Calculated properties

| formula | system | functional | remark | result |
|---|---|---|---|---|
| clean Pt(111) | ordered monolayer of the phosphonic acid C11H23O3P (R-PO(OH)2 → RPO3H* + ½ H2, R = undec-10-enyl), coverage 5 molecules nm⁻², 1 per surface cell | rev-vdW-DF2 | not checked against measurements; includes a rearrangement of the surface | ΔE_rxn per molecule (vs uncoated surface + gas, negative if favourable) -1.59 eV; SAM formation energy per area vs the unfunctionalized surface and gas-phase precursor (favorable when negative) -8.0 eV/nm² |
| clean θ-TaN(0001) slab terminated in Ta | ordered monolayer of the phosphonic acid C18H39O3P (R-PO(OH)2 → RPO3H* + ½ H2, R = octadecyl), coverage 4.48 molecules nm⁻², 1 per surface cell | optB88-vdW on rev-vdW-DF2 geometries | not checked against measurements; the uncoated surface has a lower, rebuilt form | ΔE_rxn per molecule (vs uncoated surface + gas, negative if favourable) -5.31 eV |
| clean Ta(110) | ordered monolayer of the phosphonic acid C6H2F5O3P (R-PO(OH)2 → RPO3H* + ½ H2, R = pentafluorophenyl), coverage 3.72 molecules nm⁻², 2 per surface cell | BEEF-vdW on rev-vdW-DF2 geometries | not checked against measurements | ΔE_rxn per molecule (vs uncoated surface + gas, negative if favourable) -2.95 eV; substrate workfunction (WF) before SAM deposition 5.00 eV |
| bare rutile SnO2(110) | ordered monolayer of the sulfonic acid C6H6O3S (R-SO3H → RSO3* + H*, R = phenyl, H* on a surface anion), 4.66 molecules per nm², 2 per cell | BEEF-vdW on rev-vdW-DF2 geometries | not checked against measurements; sensitive to the slab's thickness; not every molecule is bonded to the surface | ΔE_rxn per molecule (vs uncoated surface + gas, negative if favourable) -1.72 eV |
| clean Ru(0001) | ordered monolayer of the phosphonic acid C10H6F17O3P (R-PO(OH)2 → RPO3H* + ½ H2, R = 1H,1H,2H,2H-perfluorodecyl), coverage 2.65 molecules nm⁻², 1 per surface cell | r2SCAN+rVV10 on rev-vdW-DF2 geometries | not checked against measurements | ΔE_rxn per molecule (vs uncoated surface + gas, negative if favourable) -2.84 eV; substrate workfunction (WF) before SAM deposition 5.18 eV |
| adsorbate-free AlN(10-10) | ordered monolayer of the sulfonic acid C8H18O3S (R-SO3H → RSO3* + H*, R = octyl, H* on a surface anion), coverage 4.32 molecules nm⁻², 2 per surface cell | optB88-vdW on rev-vdW-DF2 geometries | not checked against measurements | ΔE_rxn per molecule (vs uncoated surface + gas, negative if favourable) -5.35 eV |
| clean wurtzite ZnO(10-10) | ordered monolayer of the thiol C6H6S (R-SH → RS* + H*, R = phenyl, H* on a surface anion), coverage 3.98 molecules nm⁻², 2 per surface cell | optB88-vdW on rev-vdW-DF2 geometries | not checked against measurements | ΔE_rxn per molecule (vs uncoated surface + gas, negative if favourable) -2.33 eV |
| clean Ni(111) | ordered monolayer of the phosphonic acid C10H6F17O3P (R-PO(OH)2 → RPO3H* + ½ H2, R = 1H,1H,2H,2H-perfluorodecyl), coverage 3.21 molecules nm⁻², 1 per surface cell | rev-vdW-DF2 | not checked against measurements | ΔE_rxn per molecule (vs uncoated surface + gas, negative if favourable) -2.08 eV; SAM formation energy per area vs the unfunctionalized surface and gas-phase precursor (favorable when negative) -6.7 eV/nm²; substrate workfunction (WF) before SAM deposition 5.38 eV |
| uncoated rutile-phase GeO2(110) | ordered monolayer of the thiol C6H6S (R-SH → RS* + H*, R = phenyl, H* on a surface anion), coverage 4.2 molecules nm⁻², 3 per surface cell | BEEF-vdW on rev-vdW-DF2 geometries | not checked against measurements; sensitive to the slab's thickness; not every molecule is bonded to the surface; protons moved, so the layer isn't quite the equation's product | ΔE_rxn per molecule (vs uncoated surface + gas, negative if favourable) -1.02 eV |
| clean Al(111) | ordered monolayer of the amine C6H7N (R-NH2 → RNH2*, R = phenyl), coverage 4.84 molecules nm⁻², 2 per surface cell | rev-vdW-DF2 | not checked against measurements; a thicker slab binds a little more weakly; not every molecule is bonded to the surface | ΔE_rxn per molecule (vs uncoated surface + gas, negative if favourable) -0.80 eV; SAM formation energy per area vs the unfunctionalized surface and gas-phase precursor (favorable when negative) -3.9 eV/nm² |
| hydroxylated α-Al2O3(0001), with 15.3 bridging OH per nm² | ordered monolayer of the silanetriol C11H24O3Si (O-H* + R-Si(OH)3 → O-Si(OH)2R* + H2O, R = undec-10-enyl), 3.41 molecules per nm², 2 per cell | r2SCAN+rVV10 on rev-vdW-DF2 geometries | not checked against measurements; the silanes aren't cross-linked | ΔE_rxn per molecule (vs uncoated surface + gas, negative if favourable) -1.17 eV |
| bare WC(0001), ending in W | ordered monolayer of the phosphonic acid C6H7O3P (R-PO(OH)2 → RPO3H* + ½ H2, R = phenyl), 4.55 molecules per nm², 2 per cell | r2SCAN+rVV10 on rev-vdW-DF2 geometries | not checked against measurements | ΔE_rxn per molecule (vs uncoated surface + gas, negative if favourable) -3.44 eV; substrate workfunction (WF) before SAM deposition 5.15 eV |
| bare CoSi2(111), ending in a Si-Co-Si trilayer | ordered monolayer of the phosphonic acid C8H19O3P (R-PO(OH)2 → RPO3H* + ½ H2, R = octyl), coverage 4.1 molecules nm⁻², 2 per surface cell | BEEF-vdW on rev-vdW-DF2 geometries | not checked against measurements; a packing that reacted further is lower, so the layer may not last; a proton has passed between the heads, so the equation gives their average form; includes a rearrangement of the surface | ΔE_rxn per molecule (vs uncoated surface + gas, negative if favourable) -2.11 eV |
| adsorbate-free TiN(100) | ordered monolayer of the carboxylic acid C7H5F9O2 (R-COOH → RCOO* + ½ H2, R = 1H,1H,2H,2H-perfluorohexyl), coverage 3.2 molecules nm⁻², 2 per surface cell | rev-vdW-DF2 | not checked against measurements | ΔE_rxn per molecule (vs uncoated surface + gas, negative if favourable) -2.60 eV; SAM formation energy per area vs the unfunctionalized surface and gas-phase precursor (favorable when negative) -8.3 eV/nm²; substrate workfunction (WF) before SAM deposition 3.19 eV |
| bare Cu(100) | ordered monolayer of the phosphonic acid C6H2F5O3P (R-PO(OH)2 → RPO3H* + ½ H2, R = pentafluorophenyl), 3.16 molecules per nm², 2 per cell | optB88-vdW on rev-vdW-DF2 geometries | not checked against measurements | ΔE_rxn per molecule (vs uncoated surface + gas, negative if favourable) -2.25 eV |
| bare Ag(111) | ordered monolayer of the alcohol C4H10O (R-OH → RO* + ½ H2, R = butyl), 3.97 molecules per nm², 2 per cell | BEEF-vdW on rev-vdW-DF2 geometries | not checked against measurements | ΔE_rxn per molecule (vs uncoated surface + gas, negative if favourable) 0.28 eV; substrate workfunction (WF) before SAM deposition 4.64 eV |
| adsorbate-free RuO2(110) | ordered monolayer of the phosphonic acid C12H27O3P (R-PO(OH)2 → RPO3H* + H*, R = dodecyl, H* on a surface anion), coverage 5.1 molecules nm⁻², 2 per surface cell | r2SCAN+rVV10 on rev-vdW-DF2 geometries | not checked against measurements; r2SCAN+rVV10's magnetism here may be an artefact; not every molecule is bonded to the surface; protons moved, so the layer isn't quite the equation's product; without spin, though the layer may be magnetic | ΔE_rxn per molecule (vs uncoated surface + gas, negative if favourable) -3.53 eV |
| adsorbate-free GaN(10-10) | ordered monolayer of the phosphonic acid C12H27O3P (R-PO(OH)2 → RPO3H* + H*, R = dodecyl, H* on a surface anion), coverage 3.04 molecules nm⁻², 1 per surface cell | r2SCAN+rVV10 on rev-vdW-DF2 geometries | not checked against measurements; protons moved, so the layer isn't quite the equation's product | ΔE_rxn per molecule (vs uncoated surface + gas, negative if favourable) -6.44 eV |
| uncoated rutile-phase TiO2(110) | ordered monolayer of the phosphonic acid C12H11O3P (R-PO(OH)2 → RPO3H* + H*, R = biphenyl-4-yl, H* on a surface anion), coverage 3.49 molecules nm⁻², 2 per surface cell | BEEF-vdW on rev-vdW-DF2 geometries | not checked against measurements; sensitive to the slab's thickness; protons moved, so the layer isn't quite the equation's product | ΔE_rxn per molecule (vs uncoated surface + gas, negative if favourable) -2.23 eV |
| bare tetragonal SrTiO3(001), SrO-ended | ordered monolayer of the thiol C6H6S (R-SH → RS* + H*, R = phenyl, H* on a surface anion), coverage 4.95 molecules nm⁻², 3 per surface cell | BEEF-vdW on rev-vdW-DF2 geometries | not checked against measurements; protons moved, so the layer isn't quite the equation's product | ΔE_rxn per molecule (vs uncoated surface + gas, negative if favourable) -1.11 eV |
| clean Nb(110) | ordered monolayer of the phosphonic acid C18H39O3P (R-PO(OH)2 → RPO3H* + ½ H2, R = octadecyl), coverage 3.72 molecules nm⁻², 2 per surface cell | rev-vdW-DF2 | not checked against measurements | ΔE_rxn per molecule (vs uncoated surface + gas, negative if favourable) -4.59 eV; SAM formation energy per area vs the unfunctionalized surface and gas-phase precursor (favorable when negative) -17.1 eV/nm²; substrate workfunction (WF) before SAM deposition 4.69 eV |
| adsorbate-free RuAl(110) | ordered monolayer of the alcohol C18H38O (R-OH → RO* + ½ H2, R = octadecyl), coverage 3.19 molecules nm⁻², 2 per surface cell | rev-vdW-DF2 | not checked against measurements; r2SCAN+rVV10's magnetism here may be an artefact | ΔE_rxn per molecule (vs uncoated surface + gas, negative if favourable) -2.48 eV; SAM formation energy per area vs the unfunctionalized surface and gas-phase precursor (favorable when negative) -7.9 eV/nm²; substrate workfunction (WF) before SAM deposition 4.97 eV |
| (0001)-oriented β-Si3N4 functionalized with OH (6.0 nm⁻²) and NH (6.0 nm⁻²) | ordered monolayer of the aminosilane C15H33NSi (O-H* + R-SiMe2(NMe2) → O-SiMe2R* + HNMe2, R = undec-10-enyl), coverage 2 molecules nm⁻², 1 per surface cell | rev-vdW-DF2 | not checked against measurements; the uncoated surface has a lower, rebuilt form | ΔE_rxn per molecule (vs uncoated surface + gas, negative if favourable) -1.51 eV; SAM formation energy per area vs the unfunctionalized surface and gas-phase precursor (favorable when negative) -3.0 eV/nm² |
| clean Rh(111) | ordered monolayer of the phosphonic acid C11H26NO3P (R-PO(OH)2 → RPO3H* + ½ H2, R = 11-aminoundecyl), coverage 4.6 molecules nm⁻², 2 per surface cell | r2SCAN+rVV10 on rev-vdW-DF2 geometries | not checked against measurements | ΔE_rxn per molecule (vs uncoated surface + gas, negative if favourable) -2.70 eV; substrate workfunction (WF) before SAM deposition 5.25 eV |
| clean Co(0001) | ordered monolayer of the carboxylic acid C7HF5O2 (R-COOH → RCOO* + ½ H2, R = pentafluorophenyl), coverage 3.81 molecules nm⁻², 2 per surface cell | rev-vdW-DF2 | not checked against measurements | ΔE_rxn per molecule (vs uncoated surface + gas, negative if favourable) -1.52 eV; SAM formation energy per area vs the unfunctionalized surface and gas-phase precursor (favorable when negative) -5.8 eV/nm²; substrate workfunction (WF) before SAM deposition 5.23 eV |
| clean Au(111) | ordered monolayer of the amine C4H11N (R-NH2 → RNH2*, R = butyl), coverage 3.92 molecules nm⁻², 2 per surface cell | optB88-vdW on rev-vdW-DF2 geometries | not checked against measurements; without the herringbone reconstruction; not every molecule is bonded to the surface | ΔE_rxn per molecule (vs uncoated surface + gas, negative if favourable) -1.05 eV |
| adsorbate-free monoclinic HfO2(001) surface | ordered monolayer of the thiol C6HF5S (R-SH → RS* + H*, R = pentafluorophenyl, H* on a surface anion), coverage 2.53 molecules nm⁻², 2 per surface cell | BEEF-vdW on rev-vdW-DF2 geometries | not checked against measurements; the surface may rebuild to a lower form; includes a rearrangement of the surface | ΔE_rxn per molecule (vs uncoated surface + gas, negative if favourable) -1.56 eV |
| adsorbate-free NiAl(110) | ordered monolayer of the carboxylic acid C12H24O3 (R-COOH → RCOO* + ½ H2, R = 11-hydroxyundecyl), coverage 4.33 molecules nm⁻², 1 per surface cell | rev-vdW-DF2 | not checked against measurements | ΔE_rxn per molecule (vs uncoated surface + gas, negative if favourable) -2.47 eV; SAM formation energy per area vs the unfunctionalized surface and gas-phase precursor (favorable when negative) -10.7 eV/nm²; substrate workfunction (WF) before SAM deposition 4.95 eV |
| α-quartz SiO2(10-10) with 7.6 vicinal silanols per nm² | ordered monolayer of the aminosilane C22H49NSi (O-H* + R-SiMe2(NMe2) → O-SiMe2R* + HNMe2, R = octadecyl), coverage 2.55 molecules nm⁻², 2 per surface cell | r2SCAN+rVV10 on rev-vdW-DF2 geometries | not checked against measurements | ΔE_rxn per molecule (vs uncoated surface + gas, negative if favourable) -1.98 eV |
| adsorbate-free TiC(100) | ordered monolayer of the amine C4H11N (R-NH2 → RNH2*, R = butyl), coverage 4.29 molecules nm⁻², 2 per surface cell | r2SCAN+rVV10 on rev-vdW-DF2 geometries | not checked against measurements | ΔE_rxn per molecule (vs uncoated surface + gas, negative if favourable) -1.17 eV; substrate workfunction (WF) before SAM deposition 4.55 eV |
| clean Mo(110) | ordered monolayer of the phosphonic acid C6H2F5O3P (R-PO(OH)2 → RPO3H* + ½ H2, R = pentafluorophenyl), coverage 3.58 molecules nm⁻², 2 per surface cell | rev-vdW-DF2 | not checked against measurements | ΔE_rxn per molecule (vs uncoated surface + gas, negative if favourable) -3.08 eV; SAM formation energy per area vs the unfunctionalized surface and gas-phase precursor (favorable when negative) -11.0 eV/nm²; substrate workfunction (WF) before SAM deposition 4.82 eV |
| bare tetragonal W2N(001), of the β-Mo2N type | ordered monolayer of the thiol C8H18S (R-SH → RS* + ½ H2, R = octyl), 5.46 molecules per nm², 1 per cell | BEEF-vdW on rev-vdW-DF2 geometries | not checked against measurements; the uncoated surface has a lower, rebuilt form | ΔE_rxn per molecule (vs uncoated surface + gas, negative if favourable) -2.33 eV |